Calculated properties

amorphous InGaZnO4 (cooled at 270 K/ps), O atom (bonded to 2 In and 1 Ga at 1.84 to 2.21 Å), defect-free, quenched sample 2
functional: LAK on r2SCAN geometries
remark: such values missed their lab check; a learned potential made the glass
¹⁷O C_Q: 3.01 MHz

amorphous In-Ga-Zn oxide (In:Ga:Zn = 5:1:3), O atom (bonded to 1 In, 1 Ga and 2 Zn; to 1 Ga and 2 Zn without the defect; 2.77 Å from the defect) at interstitial H (charge -1; as H on metal; nearest metals In at 1.8 Å, Ga at 2.0 Å, Ga at 2.6 Å, Zn at 2.8 Å and In at 3.4 Å)
functional: HSE06 on r2SCAN geometries
remark: such values missed their lab check; a learned potential made the glass; usually not the lowest form at this charge
¹⁷O C_Q: -3.20 MHz